First-principles data

compound & space group & theory & remark & maximum zone-center phonon frequency (no LO-TO splitting) [cm⁻¹] \\
\hline
MgCu2WN4 (magnesium copper tungsten nitride) & No. 121 & PET-MAD-S 1.6 (machine-learned potential) & without LO-TO splitting & 804 \\